Simulation summary

AgNiTi4 [No. 123] (+2% biaxial strain parallel to (110), zero out-of-plane strain) was studied in OFR2, where its DOS within ~0.2 eV of E_F equals 0.748 states/eV per atom.
ordered In0.5Ga0.25Al0.25Sb [No. 38] (-0.5% (001) biaxial strain) was studied in r²SCAN, where its computed energy band gap equals 0.2 eV.
Within PET-OMat-S (machine-learned potential), VCo6Ge6 [P6/mmm] (remark: without LO-TO splitting) is found to have a highest-frequency Γ mode without LO–TO splitting of 372 cm-1.
Within PET-OMat-S (machine-learned potential), InNi2AgSb [No. 156] (remark: without LO-TO splitting) is found to have a highest-frequency Γ mode without LO–TO splitting of 220 cm-1.
Mg4HgPbSe4Te2 [Cm] (+3% biaxial strain in the (010) plane, other dimensions held) was studied in SCAN+rVV10, where its effective mass of electrons equals 0.26 m0.
MoTiNbS6 [No. 156] was studied in LDA (remark: doubtful: it includes the strain energy of another functional's geometry), where its formation energy equals -1.2 eV per atom.
Within MACE-MPA-0 (machine-learned potential), Cr2Ti2CN3 [No. 35] (under uniaxial strain of +1% in the [001] direction) is found to have a cell volume per atom of 9 Å^3/atom.
TlU2Se6 [No. 71] (+3.6% biaxial strain parallel to (001), zero out-of-plane strain) was studied in r²SCAN (remark: doubtful: this method may have relaxed the cell to another structure than the given one), where its DOS within ~0.2 eV of E_F equals 0.588 states/eV per atom, its spin polarisation in the vicinity of the Fermi level equals 86.59 %, its max. atomic spin moment m_s equals 2.362 μ_B, its strain-induced change in total energy equals 21.15 meV/atom and its mean in-plane normal stress in the tension-positive convention equals 1.185 GPa.
Within EAM (force field), Al8Au [No. 139] is found to have a cell volume per atom of 17 Å^3/atom.
Within HSE06, SrSnP2O8 [C2/m] is found to have an effective mass of electrons of 0.61 m0.
Within HISS, FeTl2Se2 [No. 72] (remark: not the ground state) is found to have a net magnetization of 0.8 μB/atom.
TlNO2 [P3121] was studied in HSE06, where its cell volume per atom equals 17 Å^3/atom.